Calculated properties

baddeleyite-type HfO₂, Ir_Hf, total spin moment of 0 μB in the -5 charge state and 1 μB in the -6 charge state, with a metastable structure in the -5 charge state | DD-r2SCAN (remark: the same atoms are lower as another defect; an unsure charge correction; the host also self-traps holes; such values missed their lab check) | photon energy of vertical emission on hole capture at charge -6, if radiative 4.57 eV
CSi (F4̄3m), C-site Ge at the (111) ESF, defect charge of 0 | HSE06 on r2SCAN geometries (remark: not checked against measurements) | segregation energy at the site closest to the fault plane (negative = bound) -0.022 eV
WOF₂* on Si-terminated t-WSi₂(112) | r2SCAN+rVV10//rev-vdW-DF2 (remark: the same calculation in rev-vdW-DF2 missed its lab check on binding energies; some starts fell apart, so it may be short-lived) | adsorption Gibbs free energy ΔG_ads(T, p) at T = 200 °C and p = 10 Pa, harmonic approximation -2.46 eV | adsorption Gibbs free energy ΔG_ads(T, p) at T = 300 °C and p = 10 Pa, harmonic approximation -2.17 eV | adsorption Gibbs free energy ΔG_ads(T, p) at T = 400 °C and p = 10 Pa, harmonic approximation -1.89 eV
hydroxylated α-cristobalite SiO₂(101) with 4.9 single silanols per nm², reaction O-WF5* + SiH4 → O-WHF4* + SiH3F (ligand swap with a co-reactant; following O-H* + WF6 → O-WF5* + HF; the grafted W is bonded to one O of the surface), 1.63 nm² surface cell | transition-state theory on r2SCAN+rVV10 (remark: not checked against measurements) | log k (base 10, s⁻¹) referenced to the adsorbed state, T = 300 °C 1.3 | log k (base 10, s⁻¹) referenced to the adsorbed state, T = 400 °C 2.7
bond cleavage in HCOOH* yielding CHOH* and O* on the (0001) facet of Ru after preadsorption of 1.3 C5H4Et per nm², surface cell area 1.59 nm² | r2SCAN+rVV10//rev-vdW-DF2 (remark: the same calculation in rev-vdW-DF2 missed its lab check on clean surfaces' barriers; any barrier to entering the layer is left out) | transition-state energy relative to the gas-phase reactant -0.37 eV
amorphous TiO₂ surface bearing 4.1 OH groups per nm², reaction O-H* + Ru(EtCp)2 → O-Ru(EtCp)* + EtCpH (Ru(EtCp)2 = bis(ethylcyclopentadienyl)ruthenium) at a full inhibitor layer of butanethiol (bound by BuSH + OH* → C4H9S* + H2O; 2.7 per nm²), less one molecule per cell,, surface cell area 1.46 nm², p = 10 Pa | transition-state theory on HSE06-D3(BJ)//r2SCAN+rVV10 (remark: not checked against measurements; one patch of a glass that a learned potential made; with estimated vibrations) | log k (base 10, k in s⁻¹) for the surface reaction from the adsorbed state at 250 °C -9.6
gaseous WO2(OH)(OtBu), name: (tert-butoxo)(hydroxo)dioxotungsten | ωB97M-V without VV10//ωB97X-D3(BJ) | electric dipole moment 3.99 D
acid hydrolysis of the Si–N bond in the silicon nitride cluster model Si(NH₂)₃-NHSi(NH₂)₃ by H₃O⁺ in aqueous solution, microsolvated by 3 extra waters, 1 mol/L etchant, associative route | ωB97M-V/C-PCM//B3LYP-D4 (remark: this method missed its lab check; the change with temperature is unreliable; probably overstates the barrier, as another protonated group would leave first; another path, with a much lower barrier, may be taken instead; ωB97M-V's Si-N barriers are far below those from measured etch rates) | log10(k_Eyring/s⁻¹) per bond at 80 °C with 1 mol/L etchant 4.2 | log10(k_Eyring/s⁻¹) per bond at 160 °C with 1 mol/L etchant 6.0
interstitial H near the interface of amorphous Al2O3 on amorphous SiO2, 2.1 Å into the amorphous Al2O3 from interface 1, bonded to 1 O at charge +1, bonded to 2 Al at charge -1, Fermi level at the VBM of amorphous Al2O3, against H2 molecules | hybrid DFT (HSE06) (remark: one site in one model; its depth differs with its charge; not checked against measurements) | E_form(q = +1) -2.38 eV | E_form(q = -1) 4.48 eV
amorphous InGaZnO₄ with a low mass density of 5.24 g cm⁻³, O atom (neighbours Ga at 1.95 Å (which has 5 O), In at 2.17 Å (6 O), In at 2.19 Å (5 O), In at 2.20 Å (4 O); 3.11 Å from the defect) at an O vacancy holding one H (charge 0; as H on metal; the missing O was bonded to 1 In, 1 Ga and 1 Zn; nearest metals Zn at 2.1 Å, Ga at 2.2 Å, In at 2.3 Å, Zn at 2.8 Å and In at 3.0 Å) | LAK on r2SCAN geometries (remark: not checked against measurements; a learned potential made the glass; this form is never the stable one in HSE06) | isotropic ¹⁷O hyperfine constant a_iso -73.3 MHz | oxygen-17 principal hyperfine parameter A of smallest magnitude -63.7 MHz | ¹⁷O hyperfine coupling Ayy (intermediate-magnitude principal value) -64.0 MHz | principal value of A(¹⁷O) with the largest magnitude -92.2 MHz
fourth transition state in the aqueous oxidation of the Ge-Te bond of GeH2(OH)-TeGeH3 (a cluster model of GeTe) by H2O2, 3 further explicit waters, etchant at 1 mol/L, multistep oxidation; at this point: 2 H transfers | ωB97M-V/SMD//B3LYP-D4 | Wiberg bond order (WBO) of the germanium–tellurium bond to the leaving group 0.83 | IAO net charge q(Ge) of the central atom 0.80 e | q_IAO(leaving Te) 0.89 e
LuSi (Cmcm), r2SCAN structure, axes c < a < b | HSE06 + Boltzmann transport with a constant mean free path (remark: not checked against measurements) | transverse Lorentz-force magnetoresistance Δρ/ρ (mean over three axes, B × MFP = 100 T nm) 0.61 % | transverse Lorentz-force magnetoresistance Δρ/ρ (mean over three axes, B × MFP = 1000 T nm) 29 % | three-axis-averaged longitudinal orbital magnetoresistance at Bλ = 100 T·nm 0.32 % | three-axis-averaged longitudinal orbital magnetoresistance at Bλ = 1000 T·nm 15 %
gaseous CF3NF2, name: pentafluoromethylamine | ωB97M-V without VV10//ωB97X-D3(BJ) | electric dipole moment 0.52 D | α_iso (static, electronic) 4.56 Å^3
Si-terminated fluorite NiSi2(111) under a thin melt-quenched Ta layer, layer areal density 26 atoms nm⁻², mean over 2 realizations, cleaved with the outermost plane 0.78 Å above the underlying (Ni) plane, surface cell of 151 Å² | LAK + Boltzmann transport (remark: the same calculation in r2SCAN missed its lab check on pure metals; a learned potential made the layer; so thin a layer can crystallize, which makes the result depend on the cell) | diffusivity of surface scattering, 1 - p (0 if perfectly specular) 0.773 | resistivity increase due to surface scattering times film thickness, per surface, for thick films 24.23 μΩ cm nm
V_Si near the interface of 4H-SiC with SiO₂ on both polar c-plane faces, 3.2 Å into 4H-SiC from interface 1 (Si face, (0001), 4H-SiC/SiO₂), site bonded to 4 C | hybrid DFT (HSE06) (remark: one site in one model; the defect moves or rebonds away from this site; this method missed its lab check) | A_iso(C1̄3) at the site of maximum spin density, q = +1 123.2 MHz
amorphous Al2O3 with 7.2 OH per nm², reaction O-[C4H12NSi]* + MoCl5 → O-MoCl4* + [C4H12NSi]Cl at a full inhibitor layer of bis(dimethylamino)dimethylsilane (bound by SiMe2(NMe2)2 + H* → SiC4H12N* + C2H7N; 1.8 per nm²), 1.11 nm² cell | HSE06-D3(BJ)//r2SCAN+rVV10 (remark: not checked against measurements; an unconfirmed saddle; one patch of a glass that a learned potential made; other bonds change too; the slab has a lower form) | transition-state level, with the zero of energy at the separated reactants 0.21 eV | activation barrier from the adsorbed state 0.87 eV
the reaction SiCl3I* → SiCl3* + I* on Si-terminated TaSi2(10-12) | rev-vdW-DF2 (remark: not checked against measurements; the surface itself rearranges) | energy of reaction with all species adsorbed separately -1.45 eV
Mo(110) (clean surface), reaction [C4H9O3P]H* + MoCl5 → [C4H9O3P]MoCl4* + HCl at a full inhibitor layer of butylphosphonic acid (bound by BuPO3H2 → PC4H10O3* + ½ H2; 5.9 per nm²), surface cell area 1.54 nm², p = 10 Pa | transition-state theory on optB88-vdW//r2SCAN+rVV10 (remark: not checked against measurements; each molecule is taken to wait as the bound ion; from a constrained structure, not a true saddle; the adsorbed precursor is ionized, so this holds only at about one per cell; the final products' energy is unknown; with estimated vibrations) | log10 of the net rate per site in s⁻¹ at 250 °C, for this reaction in the absence of competing ones -35.5 | log10 of the net rate per site in s⁻¹ at 400 °C, for this reaction in the absence of competing ones -27.2 | log10 of the net rate per site in s⁻¹ at 550 °C, for this reaction in the absence of competing ones -22.4
amorphous In-Ga-Zn-O (In:Ga:Zn = 5:1:3), O atom (neighbours Zn at 1.98 Å (which has 4 O), In at 2.14 Å (5 O), In at 2.20 Å (5 O), In at 2.27 Å (6 O); 2.69 Å from the defect) at an O vacancy holding one H (charge +1; as H on metal; the missing O was bonded to 3 In and 1 Ga; nearest metals Ga at 1.8 Å, In at 2.2 Å, In at 2.3 Å, In at 2.3 Å and In at 3.4 Å) | LAK on r2SCAN geometries (remark: such values missed their lab check; a learned potential made the glass) | ¹⁷O C_Q 2.76 MHz | asymmetry ηQ of the quadrupole coupling tensor 0.54
gas-phase dissociative electron attachment e⁻ + P(vinyl)3 → P(vinyl)2 + C2H3⁻ | CCSD(T)//ωB97X-D3(BJ) (remark: not checked against measurements) | thermochemical threshold Eth(0 K) 2.50 eV
a-In-Ga-Zn-O (In:Ga:Zn = 1:2:1) containing an O_i defect, at a site where it rests at charge 0 as a peroxide ion, with O bonded to Ga at 1.91 Å, Zn at 1.94 Å, and O bonded to Ga at 1.87 Å | hybrid DFT (HSE06) (remark: a learned potential made the glass; not checked against measurements, and a related check on crystals missed; the RPA puts such levels lower in energy; one site in one model) | transition level (0/2−) below Ec 1.11 eV
Si₀.₅Ge₀.₅(100)-(2×1) slab with one H adsorbed on each atom of the surface dimers, reaction Si-H* + Ru(tmm)(CO)3 → Si-Ru(CO)3(tmm·H)* (Ru(tmm)(CO)3 = tricarbonyl(trimethylenemethane)ruthenium), surface cell area 1.22 nm², p = 10 Pa | transition-state theory on optB88-vdW//r2SCAN+rVV10 (remark: r2SCAN+rVV10 missed its lab check on sticking probabilities; from a constrained structure, not a true saddle; one random arrangement of the alloy; with estimated vibrations) | log10 of the net rate per site in s⁻¹ at 150 °C, for this reaction in the absence of competing ones -16.0 | log10 of the net rate per site in s⁻¹ at 250 °C, for this reaction in the absence of competing ones -13.1 | log10 of the net rate per site in s⁻¹ at 350 °C, for this reaction in the absence of competing ones -11.0 | log10 of the net rate per site in s⁻¹ at 450 °C, for this reaction in the absence of competing ones -9.6
the reaction CH2C(CH2)OH* → CH2C(CH2)O* + H* on Cu(111) | harmonic transition-state theory on optB88-vdW//rev-vdW-DF2 (remark: the same calculation in rev-vdW-DF2 missed its lab check on barriers) | log10 of the forward rate constant in s⁻¹ at 200 °C 4.8 | log10 of the forward rate constant in s⁻¹ at 300 °C 6.1 | log10 of the forward rate constant in s⁻¹ at 400 °C 7.1 | log10 of the backward rate constant in site⁻¹ s⁻¹ at 300 °C and unit coverages 6.5
gas-phase reaction TiCl2(OiPr)2 → TiCl(OiPr)2 + Cl | CCSD(T)//PBE0-D3(BJ) | enthalpy of bond dissociation at 298 K 408.8 kJ mol⁻¹
amorphous In-Ga-Zn oxide (In:Ga:Zn = 4:2:3), Ga atom (bonded to 4 O; 3.26 Å from the defect) at an O vacancy (charge 0; the missing O was bonded to 2 In and 1 Ga; nearest metals Ga at 1.6 Å, In at 1.8 Å, In at 1.9 Å, In at 3.1 Å and Ga at 3.3 Å) | HSE06 on r2SCAN geometries (remark: such values missed their lab check; a learned potential made the glass) | ⁷¹Ga quadrupolar coupling constant C_Q -16.1 MHz
Ga₂H₂Sr (P3̄m1), r2SCAN-relaxed structure | r2SCAN with spin–orbit coupling + Boltzmann transport with a constant mean free path (remark: not checked against measurements; its Fermi surface is small, so slight doping could change this greatly) | transverse Lorentz-force magnetoresistance Δρ/ρ (mean over three axes, B × MFP = 100 T nm) 3.1 % | transverse Lorentz-force magnetoresistance Δρ/ρ (mean over three axes, B × MFP = 1000 T nm) 170 % | three-axis-averaged longitudinal orbital magnetoresistance at Bλ = 100 T·nm 0.81 % | three-axis-averaged longitudinal orbital magnetoresistance at Bλ = 1000 T·nm 23 %
SiH₃Br/W(110) | RPBE//rev-vdW-DF2 (remark: the same calculation in rev-vdW-DF2 missed its lab check on binding energies; some starts fell apart, so it may be short-lived) | adsorption Gibbs free energy ΔG_ads(T, p) at T = 200 °C and p = 10 Pa, harmonic approximation -0.88 eV | adsorption Gibbs free energy ΔG_ads(T, p) at T = 300 °C and p = 10 Pa, harmonic approximation -0.62 eV | adsorption Gibbs free energy ΔG_ads(T, p) at T = 400 °C and p = 10 Pa, harmonic approximation -0.37 eV
reaction of adsorbed Ta(CH₃)Br₄ with adsorbed H to form adsorbed TaBr₄ and adsorbed CH₄ on the Al-terminated (110) facet of Al₃Ta | harmonic transition-state theory on r2SCAN+rVV10//rev-vdW-DF2 (remark: the same calculation in rev-vdW-DF2 missed its lab check on barriers; a lower minimum lies just before the saddle) | common logarithm of the rate constant of the forward reaction in s⁻¹ per site, at 200 °C and unit coverages 5.9 | common logarithm of the rate constant of the forward reaction in s⁻¹ per site, at 300 °C and unit coverages 7.1 | common logarithm of the rate constant of the forward reaction in s⁻¹ per site, at 400 °C and unit coverages 7.9
W5Si3 (I4/mcm), interstitial C | LAK + defect scattering theory (remark: not checked against measurements; spin-orbit coupling would change it) | isotropic average of the dilute-limit defect resistivity per at.% 34.2 μΩ cm per at.%
the gas-phase dissociative ionization e⁻ + PCl2(NEtMe) → PCl2 + NEtMe⁺ (rearranged) + 2 e⁻ | PBE0-D3(BJ)//ωB97X-D3(BJ) (remark: not checked against measurements) | thermochemical threshold Eth(0 K) 8.21 eV
amorphous In-Ga-Zn-O (In:Ga:Zn = 1:3:2), O atom (bonded to 2 Ga and 1 Zn; 2.75 Å from the defect) at an O vacancy holding one H (charge -1; as H on metal; the missing O was bonded to 1 In, 1 Ga and 2 Zn; nearest metals Ga at 1.5 Å, Zn at 1.9 Å, Zn at 2.6 Å, In at 2.7 Å and Ga at 3.6 Å) | DFT (r2SCAN) (remark: not checked against measurements; a learned potential made the glass; it may ionize in a larger cell; metals trap two of the electrons, and in HSE06 such forms are almost never as stable as charge +1; without the cell's charged background, about 0.2 eV higher per unit of positive charge; with the core hole its sign may differ) | O 1s binding energy shift without final-state effects, relative to the O average in the defect-free film 0.19 eV | initial-state contribution to the O 1s binding energy shift, referenced to the same atom with no defect present -0.23 eV
gaseous VO(NH2)⁻, anion of: amidooxovanadium | ωB97M-V//ωB97X-D3(BJ) | spin multiplicity of the ground state 4